DFT results

formula  method  remark  result
Fm-3m CoSi2(110) on Pnma Np(010), fit 2  r2SCAN+rVV10  -  work of separation 3.64 J/m²; shortest distance across 2.51 Å; contact potential 1.26 eV
P-4m2 InGaP2(001) [zincblende (100)] on Fm-3m NiO(100)  r2SCAN+rVV10  -  work of separation 1.19 J/m²; shortest distance across 1.94 Å; interface dipole 0.774 eV
NbRu(110) on top of FeSn₂(101)  r2SCAN+rVV10  -  work of separation 3.03 J/m²; shortest distance across 2.61 Å; contact potential 0.180 eV
PdAs₂(110) on top of Cu(110), lattice match 4  r2SCAN+rVV10  -  work of separation 2.29 J/m²; shortest distance across 2.28 Å; contact potential 0.339 eV
Ibam Ba2ZnBi2(010) on Fm-3m Rb2TeCl6(100)  r2SCAN+rVV10  -  work of separation 0.314 J/m²; shortest distance across 3.31 Å; interface dipole 0.201 eV
HfSe₃(001) on top of Si(100), lattice match 2  r2SCAN+rVV10  -  work of separation 1.01 J/m²; shortest distance across 2.37 Å; interface dipole 0.430 eV
Ta₂O₅(110) on top of rhombohedral Al₂O₃(01-12), lattice match 2  r2SCAN+rVV10  -  work of separation 1.37 J/m²; shortest distance across 1.89 Å; interface dipole -0.237 eV
Cs₂HgO₂(001) on top of BaAu₂O₄(112)  r2SCAN+rVV10  -  work of separation 0.690 J/m²; shortest distance across 1.96 Å; interface dipole -3.10 eV
Ca(111) on top of Mo(111)  r2SCAN+rVV10  -  work of separation 2.27 J/m²; shortest distance across 2.84 Å; contact potential -0.793 eV
I4/mcm Ni2B(211) on Fm-3m Cu(100)  r2SCAN+rVV10  -  work of separation 3.59 J/m²; shortest distance across 2.04 Å; contact potential 0.651 eV
Zr(10-11) on top of SnF₃(100)  r2SCAN+rVV10  this method failed a lab check: work of separation  work of separation 3.42 J/m²
ZnPtF₆(01-12) on top of Si(110), lattice match 2  r2SCAN+rVV10  -  work of separation 2.99 J/m²; shortest distance across 1.59 Å; interface dipole 1.49 eV